Computed values

Crystal & Symmetry & System & Functional & Calculated band gap [eV] \\
\hline
monoclinic CuAg$_3$Sb$_4$S$_8$ & Pm & - & r²SCANh & 1.70 \\
monoclinic Nb$_4$Au & C2/m & (001) face, 10.8 Å slab & hybrid DFT (HSE06) & 0.00 \\
Hf5Ru4Zn & P4/mmm & - & hybrid DFT (HSE06) & 0.00 \\
Sc3CuAl2 & - & (101) film, about 12 Å thick ({310} on the underlying cubic axes), with In for the outermost Al & DFT (PBEsol) & 0.00 \\